Zn(HCO2)(OH) [Cc], gap: HSE06, wavelength: 589, thickness: 500 by DFT-r2SCAN -> calculated Kane energy at the minimum direct band gap 0.67 eV
N2 Sn1 Sr1 [R-3m] by DFT-r2SCAN -> calculated Kane energy at the minimum direct band gap 2.74 eV, calculated offset of the absorption edge above Eg 0.25 eV
Ba2 Hf1 O6 Sb1 [R3m], gap: G0W0, wavelength: 589, thickness: 500 by DFT-r2SCAN -> calculated Kane energy at the minimum direct band gap 1.34 eV
I3Cl [Pmmn] by r²SCAN+rVV10 -> calculated Kane energy at the minimum direct band gap 0.12 eV
Ga3 K1 [I-4m2], gap: HSE06, wavelength: 1550, thickness: 500 by DFT-r2SCAN -> calculated Kane energy at the minimum direct band gap 0.28 eV
KCuS [Pnma] by r²SCAN+rVV10 -> calculated Kane energy at the minimum direct band gap 2.34 eV
NaLiAs2 [P21/c] by DFT-r2SCAN -> calculated Kane energy at the minimum direct band gap 0.36 eV
γ-lithium metaborate, gap: HSE06, wavelength: 589, thickness: 500 by DFT-r2SCAN -> calculated Kane energy at the minimum direct band gap 0.00 eV
Cs2 P6 Sr1 [P6/m] by r²SCAN+rVV10 -> calculated Kane energy at the minimum direct band gap 0.01 eV
As3 H1 Rb2 Zn4 [P-3m1] by r²SCAN+D3 -> calculated Kane energy at the minimum direct band gap 0.43 eV
O8 P2 Sr1 Ti1 [C2/c] by DFT-r2SCAN -> calculated Kane energy at the minimum direct band gap 0.00 eV
Li2 Sn2 Te3 [R-3m] by r²SCAN+rVV10 -> calculated Kane energy at the minimum direct band gap 0.48 eV
Ba1 K1 P1 S4 [Pnma] by r²SCAN+rVV10 -> calculated Kane energy at the minimum direct band gap 0.03 eV
indium monofluoride [Pbcm] by DFT-r2SCAN -> calculated Kane energy at the minimum direct band gap 0.10 eV
hexagonal GST124 by r²SCAN+D4 -> calculated Kane energy at the minimum direct band gap 5.88 eV, calculated offset of the absorption edge above Eg 0.12 eV
RbCuSe [P63/mmc] by r²SCAN+rVV10 -> calculated Kane energy at the minimum direct band gap 3.33 eV